[r²SCAN+rVV10] bare m-ZrO2(001), etch step HF(g) → F (on 1 Zr) + H (on 1 O), with the surface's Zr-O formed, and Zr-O parted (HF splitting its H-F bond, starting over Zr and O), 1.07 nm² cell (remark: not checked against measurements; the surface is metastable, as it has a lower form): E(product) − E(separated reactants) = -2.99 eV
[DFT-HSE06] baddeleyite-type hafnium(IV) oxide, Sc at the Hf position next to Sn at the Hf position, charge 0, spin 1/2, about C1 symmetry, nucleus: Hf with 7 O at 2.03 to 2.21 Å, 2.14 Å from the atom with the most spin: N↑ − N↓ in the atom's Voronoi cell = -0.013 electrons, site-projected net spin of s character (PAW sphere) = -0.001 electrons, atomic p spin population ρp (PAW sphere) = -0.001 electrons, d-projected spin magnetization within the atom's PAW sphere = -0.013 electrons
[harmonic transition-state theory on RPBE//rev-vdW-DF2] the reaction Cu(acac)2* → Cu(acac)* + acac* on Al/Cu-terminated θ-CuAl2(101), acac: acetylacetonate (remark: it probably has a faster way to split; no saddle was found on the path; further bonds break past the saddle): log10 of the rate constant of the forward reaction in s⁻¹ at 200 °C = 13.0, log10 of the rate constant of the forward reaction in s⁻¹ at 300 °C = 13.1, log10 of the rate constant of the forward reaction in s⁻¹ at 400 °C = 13.1, log10 of the site-normalized backward rate constant in s⁻¹ at unit coverages, 300 °C = 6.1, base-10 logarithm of the reactive sticking coefficient at 300 °C = 0.0
[LAK on r²SCAN geometries] glassy Ga2O3, O atom (bonded to 3 Ga; 3.08 Å from the defect) (the lower in coupling of 2 such) at an O vacancy holding one H (charge +1; as H on metal; the missing O was bonded to 3 Ga; nearest metals Ga at 1.6 Å, Ga at 2.8 Å, Ga at 3.0 Å, Ga at 3.1 Å and Ga at 3.3 Å) (remark: such values missed their lab check; a learned potential made the glass): ¹⁷O NMR quadrupolar coupling parameter C_Q = 5.04 MHz
[r²SCAN+rVV10 on rev-vdW-DF2 geometries] clean cobalt (0001) surface, ordered monolayer of the alcohol C18H38O (R-OH → RO* + ½ H2, R = octadecyl), 4.76 molecules per nm², 1 per cell (remark: not checked against measurements; uncertain by about 0.2 μB): spin moment of the ferromagnetic slab after coating minus that before = 0.4 μB per molecule
[r²SCAN ΔSCF] tungstenite (tungsten(IV) sulfide) in P63/mmc, Mo at the W position next to interstitial H, 2H polytype, at the measured lattice, charge +1, atom: W with 1 H at 1.85 Å and 6 S at 2.39 to 2.44 Å, 1.9 Å from the defect (remark: such values missed their lab check, which had only other elements): W 4f binding energy shift with respect to the pristine bulk = 0.85 eV, initial-state W 4f binding-energy shift with respect to the pristine crystal = 0.83 eV, screening contribution to the W 4f binding-energy shift with respect to the pristine crystal = 0.02 eV
[r²SCAN on r²SCAN+rVV10 geometries] GeSe2 with an amorphous structure, reaction Ge-Se + HF → Ge-F + H-Se of one molecule with one Ge-Se bond, at one 2.41 Å bond picked as typical, with the attacked Ge bonded to 4 Se, and the leaving Se to 2 Ge at an angle of 103° to the bond (remark: barely checked against measurements; a learned potential made the glass; probably about 0.2 eV too low, to judge by coupled cluster on molecules; includes a lasting rearrangement of the glass; a higher saddle may lie on the way): transition-state energy relative to the gas-phase molecule and pristine glass = 1.12 eV
[r²SCAN+rVV10] β-Si3N4(0001) at surface densities of 6.0 Cl nm⁻² and 6.0 NH nm⁻², etch step (*N)2(*NH)SiCl + HF(g) → (*N)(*NH)SiClF + *NH (HF breaking the Si-N back bond (to *N)), 1.50 nm² cell: r(Si–F) (newly formed bond, product) = 1.60 angstrom, r(N–H) (newly formed bond, product) = 1.02 angstrom
[HSE06 (relaxed in HSE06)] O-site vacancy in 5:1 In:La amorphous oxide (cation atomic ratio), Fermi level at the conduction band minimum, against ½O2 (remark: a learned potential made the glass; not checked against measurements; some of its traps are shallow in r2SCAN, and may ionise in a larger cell; at some sites another trap is over 1 eV lower): root-mean-square deviation of the formation energy from its site average, charge 0 = 0.79 eV
[r²SCAN+rVV10] zinc- and oxygen-doped cubic rocksalt Al0.67Sc0.33N (8.33% of cation sites and 8.33% of anion sites, respectively), stress-free, one quasi-random Al28Sc16Zn4N44O4 cell: effective CN of Al = 5.7, d_mean(Al), bond length = 2.057 angstrom, effective CN of Sc = 5.9, d_mean(Sc), bond length = 2.166 angstrom, effective CN of Zn = 5.4, d_mean(Zn), bond length = 2.150 angstrom
[r²SCAN+rVV10] bilayer of GaSe-type In2SeTe (Se-In-In-Te from the bottom) in AbbA BaaB stacking, sites lettered from the bottom, anions in capitals (remark: not checked against measurements): potential step (top vacuum minus bottom vacuum) = 504.5 mV, electron transfer from the bottom layer to the top layer = 2.03 ×10¹² cm⁻²
[r²SCAN-D4/SMD//B3LYP-D4] Al–O bond cleavage in Al(OH)F(H2O)-OAl(OH)2(H2O) (a cluster model of Al2O3) by HF in aqueous solution, 3 further explicit waters, etchant at 1 mol/L, a path on which the metal first binds the new group (remark: this method missed its lab check; the change with temperature is unreliable; the metal has fewer neighbors than in many solids, so may react far more easily than its film; the metal may hold too few waters; ωB97M-V's barriers on metals are below measured ones; forms with a further bridge, which can be much lower, were left out): per-bond log10 TST rate (rate in s⁻¹) for 1 M etchant at T = 80 °C = 5.9
[optB88-vdW on rev-vdW-DF2 geometries] bare Rh(111), ordered monolayer of the phosphonic acid C8H19O3P (R-PO(OH)2 → RPO3* + H2, R = octyl) (remark: this kind of calculation missed its lab check): SAM packing density with the lowest energy per adsorbate (3.22 vs 4.02 vs 4.6) = 4.02 molecules/nm²
[DFT-HSE06] interstitial H near the Al2SiO5/GaN(0001) interface, 1.8 Å into the GaN from interface 1, the Ga face, (0001), of GaN against Al2SiO5, bonded to 1 N at charge +1, bonded to 1 Ga at charge -1, Fermi level at the VBM of GaN, against H2 molecules (remark: one site in one model; not checked against measurements): formation energy for a defect charge of +1 = -1.24 eV
[RPBE//rev-vdW-DF2] scission of surface-bound SiCl(CH3)3 into surface-bound SiCl(CH3)2 and CH3 on Ni(111) (remark: a lower path, on which other bonds change too, may exist; the reactant is unbound in this method, so this means little): activation barrier relative to the adsorbed reactant = 1.89 eV
[RPBE on r²SCAN geometries] Sb atom occupying an Ru site in amorphous Ru80P20, mean over sites (remark: not checked against measurements; a learned potential made the glass): substitution energy relative to bulk Sb and bulk Ru = 0.30 eV
[DFT-HSE06] sinoite (disilicon dinitride oxide), Mn at the Si position, charge +1, spin 1, about C1 symmetry, nucleus: Si with 1 O at 1.61 Å and 3 N at 1.71 to 1.76 Å, 3.12 Å from the atom with the most spin: N↑ − N↓ in the atom's Voronoi cell = 0.009 electrons, site-projected net spin of s character (PAW sphere) = 0.002 electrons, atomic p spin population ρp (PAW sphere) = 0.004 electrons, d-projected spin magnetization within the atom's PAW sphere = 0.002 electrons
[DD-r²SCAN + one-dimensional multiphonon theory with HSE06 coupling] hafnium zirconate in Pc, N at the O position, on the O site with 2 Hf + 2 Zr neighbours at a mean 2.19 Å, net spin 1 μB at charge 0 and 0 μB at charge -1, in a metastable form at charge 0 (remark: one charge is never the lowest (negative U); the host also self-traps holes; from an extrapolated curve; depends on where the coupling is taken; such values missed their lab check badly, and real capture can be far faster): hole trapping cross-section at 300 K, direct multiphonon mechanism, trap charge -1 before capture = 1.5e-15 cm²
[PBEsol on HSE06 geometries] alpha-aluminum(III) oxide, Sc at the Al position, charge +1, spin 1/2, about C1 symmetry, nucleus: Al with 6 O at 1.82 to 2.01 Å, 2.01 Å from the atom with the most spin (remark: the isotropic part lacks core polarization): ²⁷Al isotropic hyperfine coupling constant = -7.52 MHz, ²⁷Al anisotropic hyperfine constant b (A∥ = a + 2b) = 0.41 MHz
[CCSD(T)//ωB97X-D3(BJ)] the gas-phase dissociative electron attachment e⁻ + La(vinyl)3 → La(vinyl)2⁻ + C2H3 (remark: not checked against measurements; spin-contaminated): Eth (thermochemical, 0 K) = 2.57 eV
[HSE06 on r²SCAN geometries] a-InZnO (In:Zn = 1:2), Zn atom (bonded to 3 O and 1 H; to 4 O without the defect; 2.00 Å from the defect) at an O vacancy holding one H (charge +1; as H on metal; the missing O was bonded to 4 Zn; nearest metals Zn at 1.8 Å, Zn at 1.8 Å, Zn at 2.0 Å, Zn at 2.4 Å and Zn at 3.1 Å) (remark: such values missed their lab check; a learned potential made the glass): ⁶⁷Zn C_Q = 47.4 MHz
[RPBE//rev-vdW-DF2] the reaction SiH3Cl* → SiH3* + Cl* on Si-terminated MnP-type RhSi(011) (axes b < a < c) precovered with 12.6 Si per nm², 1.58 nm² cell (remark: the search may have missed a lower arrangement of the layer): energy of the activated complex relative to the reactant in the gas phase = 0.89 eV
[DFT-PBEsol] Ti-substituted Pca2₁ Hf0.25Zr0.75O2, 3.12% of cation sites, stress-free, one quasi-random Zr24Hf7TiO64 cell, uniform polarization reversal through the tetragonal structure (remark: the same calculation in r2SCAN+rVV10 missed its lab check; real films switch at far lower fields): intrinsic coercive field from the maximum slope of the switching path, forward = 11.6 MV/cm, theoretical intrinsic coercivity from the steepest slope of the polarization-reversal path, backward = 11.2 MV/cm
[RPBE on r²SCAN geometries] ruthenium interstitial in amorphous Ta50N32O18, relaxed from the largest voids, mean over sites (remark: the same calculation in r2SCAN missed its lab check; a learned potential made the glass; an estimate, as the glass settled further at some sites; other atoms move most in some hops; the glass settled further at some sites; single hops understate the barrier to diffusion): solution energy at the easiest hop's saddle against bulk Ru = 2.44 eV
[PBEsol at r²SCAN's lattice] C in Fd-3m, O on C's site next to O on C's site, charge -1, Cs but nearly C2h symmetry, atom: the defect's O with the shorter distance to its nearest C, with 2 C as neighbours: highest local vibrational mode (LVM) frequency with only this atom allowed to move = 913 cm^-1
[DFT-r2SCAN] c-diindium trioxide, B at the In position, C2-symmetric In site, charge +3, 1 unpaired electron, B relaxed off the site: on-site force constant of B along the softest direction = 19.3 eV/Å², on-site force constant of B along the intermediate principal axis = 22.7 eV/Å², maximum principal value of the onsite force-constant tensor Φii of the boron atom = 32.8 eV/Å²
[one-shot HSE06 on r²SCAN+rVV10 orbitals and geometries] substrate-free ZrO2 film 6 cation layers thick, cut parallel to the (111) plane of the monoclinic P21/c crystal, bare, doped with 2 La for Zr and 1 O vacancy per 49 Å² cell, dopants in the outermost cation layer (remark: not checked against measurements): reaction energy for La doping that consumes hexagonal La2O3 and yields monoclinic ZrO2 = -0.789 eV per La
[HSE06-D3(BJ)//r²SCAN+rVV10] Cl-terminated Si0.5Ge0.5(100)-(2×1) with one Cl per dimer atom, etch step (*Si)GeCl3 + *Si-Cl → *Si-*Si + GeCl4(g), where the two that stay were already bonded before the step (GeCl4 leaving, with a neighbour's Cl; once the site has reacted with 2 HCl), at the Ge that starts bonded to Cl at 2.15, Cl at 2.15, Cl at 2.15 and Si at 2.43 Å, whose 2.43 Å bond breaks, 1.22 nm² cell (remark: r2SCAN+rVV10 missed its lab check on desorption; includes the strain of a crowded layer; may include the relief of strain in an etched pit; one random arrangement of the alloy): reaction energy E_rxn with the separated products as the final state = 2.14 eV
[harmonic transition-state theory on RPBE//rev-vdW-DF2] H elimination step Mo(N(CH3)2)4(ad) → Mo(CH3NCH2)(N(CH3)2)3(ad) + H(ad) on Si-modified Mo(321) (5.4 Si adatoms/nm²), 1.67 nm² cell (remark: may be too fast, as any rise to the separated fragments isn't counted): base-10 logarithm of the reactive sticking coefficient at 300 °C = -13.5
[r²SCAN+rVV10] tetragonal P4mm PbTiO3(001) slab between two VN(001) contacts held at the same potential, 16 cation planes thick, ending in TiO2 below and PbO above, rock-salt VN strained to fit the film, abrupt single-domain model, polarized away from the top interface, at the interface that the polarization points toward (remark: not checked against measurements; the electrode is strained by up to 5.3%): number of contacts per unit area between film Ti and electrode V atoms = 26.6 per nm², length of the shortest contact between titanium in the film and vanadium in the electrode = 2.73 angstrom, average Ti–V contact length (Ti in the film, V in the electrode) = 2.73 angstrom
[r²SCAN+rVV10] NH2/H-terminated AlN(10-10) (one NH2 on each surface Al, one H on each surface N), band of the Al-N stretch of NH2 bonded to Al (mixed with the rock of NH2 bonded to Al; motion of the slab's own bonds; 4 modes per cell) at the reacting site before the step N-H* + Hf(NEtMe)4 → N-Hf(NEtMe)3* + HNEtMe, 0.9 nm² cell: ⟨d⟩ of the stretching bonds = 1.829 angstrom, Cartesian harmonic force constant k coupling the two atoms along their bond = 15.4 eV/Å², relative contribution of the named vibration to the band = 61 %
[PBEsol on r²SCAN geometries] boron interstitial in amorphous TiN, relaxed from the largest voids, mean over sites (remark: the same calculation in r2SCAN missed its lab check; a learned potential made the glass; some hops don't start from their lowest state; an estimate, as the glass settled further at some sites; single hops understate the barrier to diffusion): solution energy at the easiest hop's saddle against bulk B = 1.38 eV